Calculated properties

Within r2SCAN+SOC, BaNa2Y (space group P4/mmm) (on the lattice of BaCa2Y) is found to have a calculated energy gap of 0.0 eV.
the Mg-Sc-Pd compound MgSc2Pd3 (space group P4/mmm, no. 123) (under uniaxial strain of +3.6% in the [110] direction, other dimensions fixed) was studied in r2SCAN, where its calculated energy gap equals 0.0 eV.
Within rev-vdW-DF2, hafnium oxide (Hf3O) (space group R-3c, no. 167) is found to have a calculated energy gap of 0.0 eV.
lutetium carbide (Lu3C2) (space group P-3m1, no. 164) (keeping the Y3C2 lattice) was studied in PBEsol, where its calculated energy gap equals 0.0 eV.
aluminum sulfide (Al2S3) (space group C2/m, no. 12) ((001) in-plane biaxial strain of -1%) was studied in DD-RSH-CAM, where its calculated energy gap equals 4.1 eV. When unstrained Al2S3 (α, P61) is measured, the band gap is 4.1 eV (300 K).
Within HSE06, the Ta-Rh compound TaRh (space group P21/m, no. 11) is found to have a calculated energy gap of 0.0 eV. Experiment gives TaRh (phase not stated) a band gap of 0 eV (a metal, no gap).
AgLi2PS4 (space group I-42m, no. 121) ([100], [001] shear strain component = +6.75%) was studied in rSCAN, where its calculated energy gap equals 2.4 eV.
Within optB88-vdW, SnSe2 (space group P-4m2) is found to have a calculated energy gap of 0.0 eV. Experimentally, SnSe2 (P-3m1) has a band gap of 1.05 eV (approximate value).